We ran Meep, on r²SCAN+U with the gap of HSE06 on delafossite CuFeO2 (space group R-3m) and found that its wire-grid extinction ratio at 193 nm is 20.7 dB and its wire-grid transmittance at 193 nm is 27 %. When 1T-TiTe2 (space group P-3m1) is calculated with Meep, on r²SCAN+D4, the wire-grid extinction ratio at 193 nm is 15.6 dB and the wire-grid transmittance at 193 nm is 30 %. We ran Meep, on r²SCAN+rVV10 on Ti2SiAsTe2 (space group P-4m2) (gap: HSE06, wavelength: 193, period: 100, width: 30, height: 150) and found that its wire-grid extinction ratio at 193 nm is 19.4 dB and its wire-grid transmittance at 193 nm is 29 %. We ran Meep, on r²SCAN on BaAu2Cd3 (space group C2/m) and found that its wire-grid extinction ratio at 193 nm is 2.1 dB and its wire-grid transmittance at 193 nm is 15 %. When Bi2Sb2Se3 (space group R-3m) is calculated with Meep, on r²SCAN+D4, the wire-grid extinction ratio at 193 nm is 5.4 dB and the wire-grid transmittance at 193 nm is 19 %. We ran an index that was given by hand on NaV3O7 (space group Pmmn) (gap: HSE06, wavelength: 193, period: 100, width: 30, height: 150) (remark: with an index that was given by hand) and found that its wire-grid extinction ratio at 193 nm is 25.8 dB, its wire-grid transmittance at 193 nm is 31 %, its film's refractive index n at 193 nm is 1.95 and its film's extinction coefficient k at 193 nm is 1.00. We ran Meep, on r²SCAN with the gap of HSE06 on CaMnO2Cl (space group C2/m) and found that its wire-grid extinction ratio at 193 nm is 12.9 dB and its wire-grid transmittance at 193 nm is 48 %. We ran Meep, on r²SCAN+rVV10 on Al5Se8 (space group F-43m) (gap: HSE06, wavelength: 193, period: 100, width: 30, height: 300) and found that its wire-grid extinction ratio at 193 nm is 53.5 dB and its wire-grid transmittance at 193 nm is 11 %.